Calculated properties

When a C atom (in a molecule with no bond to the surface; bonded to 3 H and C; one of 3 alike) of intact adsorbed NEt3 on OH-terminated amorphous SiO2 (4.1 OH nm⁻²) (adsorbed at an areal density of 0.69/nm²) is calculated with r2SCAN ΔSCF on r2SCAN+rVV10 geometries (remark: its lab check passed, but had no case like this; one small patch, and a learned potential made the glass; the surface is metastable, as it has a lower form; at best metastable, as a reacted form is lower), the C 1s core-level binding energy (CLBE, from the surface's pre-adsorption vacuum level, aligned to one measured peak) is 290.36 eV.